First-principles data

formula & space group & case & functional & result \\
\hline
RuIrGa$_2$ & #123 & iridium-193 Mössbauer spectra & r2SCAN & δ$_{IS}$ (Ir, rel. to Ir metal) -1.17 mm/s \\
LiBa$_3$IrO$_6$ & #15 & iridium-193 Mössbauer spectra & r2SCAN & δ$_{IS}$ (Ir, rel. to Ir metal) 0.04 mm/s \\
VIr & Cmcm & 193Ir Mössbauer spectrum & r2SCAN & δ$_{IS}$ (Ir, rel. to Ir metal) 1.23 mm/s \\
La$_2$IrGa$_2$ & #12 & iridium-193 Mössbauer spectra & r2SCAN & δ$_{IS}$ (Ir, rel. to Ir metal) 1.14 mm/s \\
TiV$_2$Ir & #40 & iridium-193 Mössbauer spectra & r2SCAN & δ$_{IS}$ (Ir, rel. to Ir metal) 2.28 mm/s \\
Y$_2$Fe$_2$RhIr$_2$B$_4$ & #69 & iridium-193 Mössbauer spectra & r2SCAN & δ$_{IS}$ (Ir, rel. to Ir metal) 1.14 mm/s \\
TaMnIrGa & #216 & iridium-193 Mössbauer spectra & r2SCAN & δ$_{IS}$ (Ir, rel. to Ir metal) 0.54 mm/s; quadrupole splitting (QS) at the Ir site 0.00 mm/s \\
MnIrSb$_6$ & #12 & iridium-193 Mössbauer spectra & r2SCAN+rVV10 & δ$_{IS}$ (Ir, rel. to Ir metal) -0.45 mm/s \\
NaBi2IrO6 & P21/c & 193Ir Mössbauer spectrum & r2SCAN & δ$_{IS}$ (Ir, rel. to Ir metal) -0.10 mm/s \\
Ir$_6$In$_5$B$_2$ & #189 & iridium-193 Mössbauer spectra & r2SCAN & δ$_{IS}$ (Ir, rel. to Ir metal) -0.44 mm/s \\
KTl$_2$IrBr$_8$ & #10 & iridium-193 Mössbauer spectra & r2SCAN+rVV10 & δ$_{IS}$ (Ir, rel. to Ir metal) -1.51 mm/s \\
Sr$_2$IrPd$_3$Sn$_4$ & #115 & iridium-193 Mössbauer spectra & r2SCAN & δ$_{IS}$ (Ir, rel. to Ir metal) -0.27 mm/s \\
HfIr4Zn2Sn & P4/mmm & 193Ir Mössbauer spectrum & r2SCAN & δ$_{IS}$ (Ir, rel. to Ir metal) -0.57 mm/s \\
Sr2IrNbO6 & P21/m & Mössbauer signal from 193Ir nuclei & r2SCAN & δ$_{IS}$ (Ir, rel. to Ir metal) -2.05 mm/s \\
Ba$_8$Ir$_2$Au & #12 & iridium-193 Mössbauer spectra & r2SCAN & δ$_{IS}$ (Ir, rel. to Ir metal) 3.10 mm/s \\
ZrIr & P21/m & 193Ir Mössbauer spectrum & r2SCAN & δ$_{IS}$ (Ir, rel. to Ir metal) 1.59 mm/s \\